Simulation summary

[HSE06 ΔSCF on r²SCAN geometries] alpha-Al2O3 (R-3c), Cu on Al's site, charge -2, atom: O with 3 Al at 1.78 to 1.86 Å, 2.5 Å from the defect (remark: such values missed their lab check): O 1s BE shift vs. pristine crystal = -1.73 eV
[PBEsol ΔSCF on r²SCAN+rVV10 geometries] Si(100)-(2×1), with one Cl on each dimer atom, O atom (in O4Ru; bonded to Ru, and to 2 Si of the surface; O-Ru 2.17 Å, O-surface Si 1.67 to 1.68 Å; one of 2 alike) of reacted RuO4 (split into Ru (on Si) and 4 × O (on Si)), coverage 0.85 per nm² (remark: not checked against measurements; other products may be lower): O 1s binding energy shift relative to O bonded to Ru in gas-phase RuO4 = -1.57 eV
[HSE06 ΔSCF] amorphous Al2O3 film on amorphous InGaZn4O7, O atom (bonded to 1 Al at 1.84 Å, 1 Zn at 2.04 Å and 2 In at 2.23 to 2.49 Å; 3.9 Å from the defect's centre; 0.2 Å into the amorphous InGaZn4O7 from the interface) at an O vacancy with added 2 F (charge 0; 0.9 Å into the amorphous Al2O3 from the interface) in a stack (remark: atoms' shifts narrowly missed their lab check; one small model of the interface): E_B − ⟨E_B⟩ for O 1s (average taken inside the amorphous InGaZn4O7 without the defect) = 0.38 eV
[RPBE ΔSCF on r²SCAN+rVV10 geometries] Ir(111)-(2×2) with 0.25 ML of O in fcc sites, O atom (bonded to 2 O) of intact adsorbed O3, areal coverage of 0.98 per square nanometer (remark: not checked against measurements; at best metastable, as a reacted form is lower): core-level O 1s binding-energy shift (relative to O bonded to 2 O in gaseous O3, after adding the adsorbate-free surface's work function) = -8.91 eV
[PBEsol ΔSCF on HSE06 geometries] Si4O5N2-on-silicon system with (001) substrate orientation, O atom (bonded to 3 Si at 1.74 to 1.80 Å; 0.1 Å from the defect's centre; 3.0 Å into the amorphous Si4O5N2 from the interface) at an N vacancy (charge +1; 3.0 Å into the amorphous Si4O5N2 from the interface) in a stack (remark: atoms' shifts narrowly missed their lab check; one small model of the interface; atoms move off their sites): O 1s binding energy shift with respect to the same atom without the defect = 2.91 eV, initial-state component of the O 1s CLS vs. the same atom in the defect-free cell = 2.94 eV, final-state relaxation contribution to the O 1s BE shift vs. the same atom with no defect = -0.03 eV
[PBEsol ΔSCF on r²SCAN+rVV10 geometries] clean (010) face of orthorhombic NiSi (Pnma, shortest axis b), O atom (bonded to C) of intact adsorbed CO2, areal coverage of 0.89 per square nanometer (remark: not checked against measurements; the thin slab distorts; the surface is metastable, as it has a lower form): ΔE_B(O 1s) relative to C-bonded O in CO2 gas with the surface's pre-adsorption work function added = -6.03 eV
[r²SCAN ΔSCF] a-InGaZnO4 at a low density of 5.24 g/cm³, O atom (neighbours Zn at 1.92 Å (which has 3 O), Ga at 1.92 Å (4 O), Zn at 1.99 Å (4 O); 2.44 Å from the defect) at an O vacancy holding one H (charge +1; as H on metal; the missing O was bonded to 2 Ga and 1 Zn; nearest metals Ga at 1.8 Å, Ga at 2.1 Å, Zn at 2.7 Å, In at 3.6 Å and In at 3.9 Å) (remark: not checked against measurements; a learned potential made the glass; without the cell's charged background, about 0.2 eV higher per unit of positive charge): O 1s BE shift vs. mean O BE of the defect-free film = 0.20 eV
[HSE06 ΔSCF] interface model of orthorhombic HfO2(100) on a-Al2O3, O atom (bonded to 2 Al at 1.73 to 1.83 Å and 1 Hf at 2.15 Å; 0.6 Å into the amorphous Al2O3 from the interface) in a stack (remark: atoms' shifts narrowly missed their lab check; one small model of the interface; the band offset between the layers probably has the wrong sign): O 1s core-level shift relative to the mean binding energy inside orthorhombic HfO2 = 0.07 eV
[r²SCAN ΔSCF on HSE06 geometries] Al2O3 on (0001) GaN, O atom (bonded to 2 Al at 1.82 to 1.90 Å and 1 Ga at 1.90 Å; 1.0 Å into the amorphous Al2O3 from the interface at the Ga face (0001) of GaN) in a stack (remark: atoms' shifts narrowly missed their lab check; one small model of the interface; the glass has partly ordered): O 1s core-level shift with respect to the mean binding energy in the a-Al2O3 interior = -0.52 eV
[r²SCAN ΔSCF on r²SCAN+rVV10 geometries] clean MgO(100) surface, O atom (bonded to Mo, and to Mg of the surface; O-Mo 1.72 Å, O-surface Mg 2.13 Å) of intact adsorbed MoO2Cl2, areal coverage of 0.71 per square nanometer (remark: not checked against measurements; a bond of the surface opens; less sure, as electrons probably drifted into a level that the hole pulls down): O 1s binding energy shift relative to O bonded to Mo in gas-phase MoO2Cl2 = -3.09 eV, screening term in ΔE_B(O 1s) relative to Mo-bound O in MoO2Cl2(g) = -1.34 eV
[LAK ΔSCF on r²SCAN geometries] amorphous In-Ga-Zn oxide (In:Ga:Zn = 5:1:3), O atom (neighbours Zn at 1.91 Å (which has 4 O), Zn at 2.00 Å (4 O), Zn at 2.03 Å (5 O), In at 2.12 Å (5 O)), defect-free, quenched sample 1 (remark: not checked against measurements; a learned potential made the glass): O 1s BE shift vs. mean O BE of the defect-free film = 0.11 eV
[PBEsol ΔSCF on r²SCAN+rVV10 geometries] dried amorphous SiO2 surface with strained, exposed Si and a free OH density of 1.4 nm⁻², O atom (in C5HF6O2; bonded to C) of reacted hexafluoroacetylacetone (enol) (split into C5HF6O2 (on Si) and H (on O)), areal coverage of 0.69 per square nanometer (remark: not checked against measurements; one small patch, and a learned potential made the glass; the surface is metastable, as it has a lower form; other products may be lower): core-level O 1s binding-energy shift (relative to O bonded to C in gaseous Hhfac) = -1.10 eV
[r²SCAN ΔSCF on HSE06 geometries] SiO2-on-silicon system with (111) substrate orientation, O atom (bonded to 2 Si at 1.59 to 1.60 Å with an angle of 164°; 6.0 Å into the amorphous SiO2 from the interface) in a stack (remark: atoms' shifts narrowly missed their lab check; one small model of the interface): O 1s core-level shift with respect to the mean binding energy in the a-SiO2 interior = 0.03 eV
[LAK ΔSCF on r²SCAN geometries] amorphous 2:1:2 indium-gallium-zinc oxide, O atom (neighbours Zn at 1.95 Å (which has 4 O), Zn at 1.97 Å (5 O), Zn at 1.98 Å (3 O), In at 2.21 Å (4 O); 2.68 Å from the defect) at interstitial H (charge -1; as H on metal; nearest metals Zn at 1.6 Å, In at 2.0 Å, Zn at 2.8 Å, Zn at 3.5 Å and Zn at 3.6 Å) (remark: not checked against measurements; a learned potential made the glass; usually not the lowest form at this charge; without the cell's charged background, about 0.2 eV higher per unit of positive charge): O 1s BE shift vs. mean O BE of the defect-free film = -0.77 eV
[r²SCAN ΔSCF] In-Ga-O in the amorphous phase (In:Ga at. ratio 1:2), hydroxyl's O at interstitial H (charge +1) (remark: a learned potential made the glass; without the cell's charged background, about 0.2 eV higher per unit of positive charge; some sites include a lasting rearrangement of the glass): avg. ΔBE(O 1s) (8 sites, vs. mean O BE of the defect-free film) = 1.05 eV, E_b(O 1s, lowest of 8 sites) − E_b(O 1s, defect-free film mean) = 0.61 eV, O 1s core-level binding energy shift relative to the O average in the defect-free film (maximum over 8 sites) = 1.61 eV
[r²SCAN ΔSCF on HSE06 geometries] 4H-SiC/SiO2 heterostructure formed on the polar faces, O atom (bonded to 1 C at 1.45 Å and 1 Si at 1.69 Å with an angle of 118°; 4.1 Å from the defect's centre; 0.5 Å into the amorphous SiO2 from the interface at the C face (000-1) of 4H-SiC) at an O vacancy (charge +2; 1.7 Å into the amorphous SiO2 from the interface at the C face (000-1) of 4H-SiC) in a stack (remark: atoms' shifts narrowly missed their lab check; one small model of the interface): E_B − ⟨E_B⟩ for O 1s (average taken inside the amorphous SiO2 without the defect) = 0.35 eV
[HSE06 ΔSCF on r²SCAN geometries] amorphous Ga-Zn oxide (Ga:Zn = 1:2), O atom (of a hydroxyl; neighbours Zn at 2.03 Å (which has 4 O), Zn at 2.12 Å (4 O), Zn at 2.13 Å (4 O); H at 0.972 Å; 0.97 Å from the defect) at interstitial H (charge +1; as a hydroxyl; nearest metals Zn at 2.5 Å, Zn at 2.5 Å, Zn at 2.5 Å, Zn at 2.9 Å and Ga at 2.9 Å) (remark: a learned potential made the glass; without the cell's charged background, about 0.2 eV higher per unit of positive charge): O 1s BE shift vs. mean O BE of the defect-free film = 1.70 eV
[PBEsol ΔSCF on HSE06 geometries] HfSiO4-on-silicon system with (001) substrate orientation, O atom (bonded to 2 Si at 1.64 to 1.66 Å with an angle of 141°; 4.2 Å from the defect's centre; 0.1 Å into the Si from the interface) at a Si dangling bond (backed by three Si) (charge -1; 0.3 Å into the Si from the interface) in a stack (remark: atoms' shifts narrowly missed their lab check; one small model of the interface): O 1s binding energy shift with respect to the same atom without the defect = -0.27 eV, initial-state component of the O 1s CLS vs. the same atom in the defect-free cell = -0.27 eV, final-state relaxation contribution to the O 1s BE shift vs. the same atom with no defect = 0.00 eV
[PBEsol ΔSCF on r²SCAN geometries] MIM structure with a monoclinic HfO2(010) dielectric and TiN(001) electrodes, O atom (bonded to 3 Hf at 2.07 to 2.16 Å; 2.0 Å from the defect's centre; 3.6 Å into the monoclinic HfO2(010) from the electrode's outer plane) at an O vacancy (2.0 Å into the monoclinic HfO2(010) from the electrode's outer plane) in a stack (remark: atoms' shifts narrowly missed their lab check; one small model of the interface; the stack has a lower, rebuilt form; the shift's zero is unsure by a few tenths of an eV): O 1s CLS vs. the average BE 3–5.5 Å from the metal in defect-free m-HfO2(010) = -0.25 eV, initial-state part of the O 1s XPS chemical shift, measured from the mean line position 3–5.5 Å away from the metal in (010)-oriented monoclinic HfO2 with the defect absent = -0.01 eV, total minus initial-state O 1s binding-energy shift, both referenced to the average 3–5.5 Å from the metal in monoclinic HfO2(010) without the defect = -0.24 eV
[r²SCAN ΔSCF] Ru(0001)/a-Al2O3/Ru(0001), O atom (bonded to 1 Al at 1.72 Å and 1 Ru at 1.95 Å with an angle of 116°; 1.9 Å into the amorphous Al2O3 from the electrode's outer plane) in a stack (remark: atoms' shifts narrowly missed their lab check; one small model of the interface; the stack has a lower, rebuilt form; the shift's zero is unsure by a few tenths of an eV): O 1s CLS vs. mean BE in a-Al2O3 at 3–5.5 Å from the metal = -2.21 eV
[HSE06 ΔSCF on r²SCAN+rVV10 geometries] fluorinated (-111) face of monoclinic-phase HfO2 carrying 18.3 fluorine atoms per square nanometer, O atom (bonded to C, and to Hf of the surface) of intact adsorbed acetic acid, areal coverage of 0.76 per square nanometer (remark: not checked against measurements; the surface is metastable, as it has a lower form; a bond of the surface opens): O 1s binding energy shift relative to O bonded to C in gas-phase AcOH = 1.21 eV
[r²SCAN ΔSCF on HSE06 geometries] monoclinic HfO2(001)/amorphous SiO2 stack, O atom (bonded to 1 Si at 1.63 Å and 1 Hf at 1.97 Å with an angle of 137°; bonded to the added Hf; 2.4 Å into the amorphous SiO2 from the interface) at interstitial Hf (charge +2; 1.0 Å into the amorphous SiO2 from the interface) in a stack (remark: atoms' shifts narrowly missed their lab check; one small model of the interface; includes a wider rearrangement of the stack; atoms move off their sites; includes this model's interface dipole): O 1s XPS peak shift on the binding-energy scale, measured from the mean position inside the defect-free monoclinic-phase HfO2 = 1.10 eV
[HSE06 ΔSCF on r²SCAN geometries] 4H-SiC (P63mc, hexagonal), substitutional oxygen impurity at the carbon site complexed with a substitutional oxygen impurity at the carbon site, 4H polytype, charge +2, on the C site with 4 Si at 1.88 to 1.90 Å, atom: O with 3 Si at 1.85 to 1.86 Å, part of the defect (remark: such values missed their lab check): O 1s BE shift referenced to the oxygen-on-carbon defect with charge +2 = -0.39 eV
[r²SCAN ΔSCF on r²SCAN+rVV10 geometries] CoSi2(111) (bare, Si-Co-Si termination), O atom (bonded to H, and to Si and Co of the surface) of intact adsorbed OH, areal coverage of 0.91 per square nanometer (remark: not checked against measurements): ΔBE(O 1s) vs. O bonded to 2 H in gas-phase H2O, after adding the work function Φ of the adsorbate-free surface = -2.64 eV, O 1s binding-energy shift excluding final-state relaxation, with the pre-adsorption surface work function added (reference: O bonded to 2 H in gas-phase H2O) = 2.04 eV, relaxation contribution to the O 1s chemical shift relative to O bonded to 2 H in the free H2O molecule, after addition of the adsorbate-free substrate's work function = -4.68 eV
[PBEsol ΔSCF on r²SCAN geometries] β-Ga2O3 (C2/m, monoclinic), substitutional molybdenum impurity at the gallium site, charge +3, on the Ga site with 4 O at 1.84 to 1.87 Å, atom: O with 1 Mo at 1.75 Å and 2 Ga at 2.20 to 2.21 Å, 1.8 Å from the defect (remark: such values missed their lab check; less sure, as charge may have moved towards the hole): O 1s BE shift referenced to the same crystallographic site in the pristine host = 2.35 eV, O 1s core-level shift with respect to the site-averaged pristine bulk value = 2.13 eV
[HSE06 ΔSCF on r²SCAN geometries] In-Zn-O in the amorphous phase (In:Zn at. ratio 1:2), random atom, no defects introduced (remark: not checked against measurements; a learned potential made the glass): O 1s core-level binding energy shift relative to the O average in the defect-free film (maximum over 16 sites) = 0.49 eV, O 1s XPS BE shift variability between sites (1 SD, n = 16) = 0.28 eV, mean O 1s binding-energy shift of the 3 sites coordinated by 2 In and 2 Zn, referenced to the mean for O in the defect-free film = -0.01 eV, mean O 1s binding-energy shift of the 3 sites coordinated by 3 In and 1 Zn, referenced to the mean for O in the defect-free film = 0.10 eV, mean O 1s binding-energy shift of the 4 sites coordinated by 1 In and 3 Zn, referenced to the mean for O in the defect-free film = 0.04 eV, avg. ΔBE(Zn 2p) (4 sites, vs. mean Zn BE of the defect-free film) = 0.24 eV
[LAK ΔSCF on r²SCAN geometries] Ga-Zn-O in the amorphous phase (Ga:Zn at. ratio 2:1), O atom (neighbours Ga at 1.83 Å (which has 5 O), Zn at 1.83 Å (4 O), Ga at 1.85 Å (4 O); 2.98 Å from the defect) at an O vacancy holding one H (charge +1; as H on metal; the missing O was bonded to 3 Ga; nearest metals Ga at 1.9 Å, Ga at 2.4 Å, Ga at 2.6 Å, Ga at 3.0 Å and Zn at 3.3 Å) (remark: not checked against measurements; a learned potential made the glass; includes a lasting rearrangement of the glass; without the cell's charged background, about 0.2 eV higher per unit of positive charge): O 1s BE shift vs. mean O BE of the defect-free film = -0.68 eV
[r²SCAN ΔSCF] amorphous 1:2:1 indium-gallium-zinc oxide, O atom (neighbours Ga at 1.81 Å (which has 4 O), In at 2.10 Å (5 O), In at 2.19 Å (6 O); 2.87 Å from the defect) at an O vacancy (charge +2; the missing O was bonded to 1 In, 1 Ga and 1 Zn; nearest metals Zn at 2.1 Å, Ga at 2.7 Å, In at 2.9 Å, Zn at 3.4 Å and Ga at 3.5 Å) (remark: not checked against measurements; a learned potential made the glass; includes a lasting rearrangement of the glass; without the cell's charged background, about 0.2 eV higher per unit of positive charge): O 1s BE shift vs. mean O BE of the defect-free film = 0.08 eV
[r²SCAN ΔSCF on r²SCAN+rVV10 geometries] bare Al(111) slab, O atom (in Cl2MoO2; bonded to Mo, and to 3 Al of the surface; one of 2 alike) of reacted MoO2Cl2 (split into ClMo (on Al), 2 × O (on Al) and Cl (on Al)), areal coverage of 0.91 per square nanometer (remark: not checked against measurements; other products may be lower): ΔE_B(O 1s) relative to Mo-bonded O in MoO2Cl2 gas with the surface's pre-adsorption work function added = -3.15 eV, O 1s BE shift, initial-state part (adsorbate-free surface WF added, reference: O bonded to Mo in gas-phase MoO2Cl2) = -1.02 eV, O 1s final-state shift (screening part only) vs. Mo-bonded O in MoO2Cl2(g), after adding the adsorbate-free surface work function = -2.13 eV
[PBEsol ΔSCF on r²SCAN+rVV10 geometries] clean RuAl(110) surface, O atom (bonded to S, and to Ru of the surface) of intact adsorbed SOCl2, areal coverage of 1.00 per square nanometer (remark: not checked against measurements; partly dissociated, with a bond stretched by over 18%; at best metastable, as a reacted form is lower): ΔE_B(O 1s) relative to S-bonded O in SOCl2 gas with the surface's pre-adsorption work function added = -3.36 eV
[r²SCAN ΔSCF] amorphous 2:1:1 indium-gallium-zinc oxide, O atom (of a hydroxyl; neighbours Ga at 1.87 Å (which has 4 O), Ga at 1.94 Å (6 O); H at 1.007 Å; 1.01 Å from the defect) at interstitial H (charge +1; as a hydroxyl; nearest metals Ga at 2.3 Å, In at 2.4 Å, Ga at 2.5 Å, Ga at 2.8 Å and In at 3.0 Å) (remark: a learned potential made the glass; without the cell's charged background, about 0.2 eV higher per unit of positive charge): O 1s BE shift vs. mean O BE of the defect-free film = 1.61 eV
[r²SCAN ΔSCF] amorphous Ga-Zn oxide (Ga:Zn = 5:1), O atom (of a hydroxyl; neighbours Ga at 1.85 Å (which has 4 O), Zn at 2.01 Å (5 O); H at 0.966 Å; 0.97 Å from the defect) at interstitial H (charge +1; as a hydroxyl; nearest metals Ga at 2.5 Å, Zn at 2.6 Å, Ga at 2.8 Å, Ga at 3.4 Å and Zn at 3.5 Å) (remark: a learned potential made the glass; includes a lasting rearrangement of the glass; without the cell's charged background, about 0.2 eV higher per unit of positive charge): O 1s BE shift vs. mean O BE of the defect-free film = 1.29 eV